Compound; Symmetry; Case; Functional; Remark; Result
Sn3Si4C5Ge2; Cm; -0.8% biaxial strain in the (001) plane; PBEsol; -; "D(E) averaged from about 0.4 eV below to about 0.4 eV above E_F 0.176 states/eV per atom; strain-induced change in total energy 1.476 meV atom⁻¹; mean biaxial stress (tension positive) -1.868 GPa"
magnesium cobalt phosphide MgCo6P4; P-6m2, hexagonal; -; PBEsol; -; D(E) averaged from about 0.4 eV below to about 0.4 eV above E_F 0.571 states/eV per atom
magnesium mercury oxide Mg5HgO6; Cmmm, orthorhombic; at 5 GPa; WC; -; D(E) averaged from about 0.4 eV below to about 0.4 eV above E_F 0.023 states/eV per atom
tungsten chromium oxide W3CrO12; P4/mmm, tetragonal; on the lattice of W3MoO12; LAK; doubtful; D(E) averaged from about 0.4 eV below to about 0.4 eV above E_F 0.308 states/eV per atom
hafnium monosilicide (HfSi); Cmmm, orthorhombic; started as Cmmm; AM05; -; D(E) averaged from about 0.4 eV below to about 0.4 eV above E_F 0.523 states/eV per atom
intermetallic LuVAg; Fmm2, orthorhombic; -; PBE; -; "D(E) averaged from about 0.4 eV below to about 0.4 eV above E_F 0.756 states/eV per atom; largest atomic spin magnetic moment 2.123 μ_B"
YTaSe2Te2; P-6m2; on the lattice of YVSe2Te2; r2SCAN; -; D(E) averaged from about 0.4 eV below to about 0.4 eV above E_F 0.682 states/eV per atom
TiFe6Si6; P6/mmm; -; PBE; -; "D(E) averaged from about 0.4 eV below to about 0.4 eV above E_F 0.832 states/eV per atom; spin polarization ratio near the Fermi energy -39.95 %; largest atomic spin magnetic moment 1.266 μ_B"
AsB3In3P5; P3m1, trigonal; +2% uniaxial strain along [0001]; PBE; -; "D(E) averaged from about 0.4 eV below to about 0.4 eV above E_F 0.141 states/eV per atom; strain-induced change in total energy 4.817 meV atom⁻¹; uniaxial stress σ (positive in tension) 4.008 GPa"
calcium magnesium copper sulfide CaMgCuS3; P-62m, hexagonal; -; r2SCAN; doubtful; D(E) averaged from about 0.4 eV below to about 0.4 eV above E_F 0.495 states/eV per atom
Mo3ReS4Te4; Pm, monoclinic; +2.4% biaxial strain in the (001) plane; r2SCAN+D3(BJ); -; "D(E) averaged from about 0.4 eV below to about 0.4 eV above E_F 0.352 states/eV per atom; strain-induced change in total energy 14.89 meV atom⁻¹; mean biaxial stress (tension positive) 4.443 GPa"
ordered Ta1.5Nb0.5TiC3; C2, monoclinic; -; LDA (VWN); -; D(E) averaged from about 0.4 eV below to about 0.4 eV above E_F 0.319 states/eV per atom
Cu3S2Se; P-6m2; -1.5% biaxial strain in the (0001) plane; PBEsol; -; "D(E) averaged from about 0.4 eV below to about 0.4 eV above E_F 0.288 states/eV per atom; strain-induced change in total energy 5.808 meV atom⁻¹; mean biaxial stress (tension positive) -3.545 GPa"
manganese tin oxide Mn3SnO; R-3m, rhombohedral; on the lattice of Mn3SnC; r2SCAN; -; "D(E) averaged from about 0.4 eV below to about 0.4 eV above E_F 0.480 states/eV per atom; largest atomic spin magnetic moment 2.893 μ_B"
ordered W0.5Mo0.5N; P3m1, trigonal; +1% biaxial strain in the (0001) plane; r2SCAN; -; "D(E) averaged from about 0.4 eV below to about 0.4 eV above E_F 0.367 states/eV per atom; strain-induced change in total energy 4.590 meV atom⁻¹; mean biaxial stress (tension positive) 7.389 GPa"
strontium palladium gold germanide Sr2PdAu3Ge4; I212121, orthorhombic; -; LAK; -; D(E) averaged from about 0.4 eV below to about 0.4 eV above E_F 0.371 states/eV per atom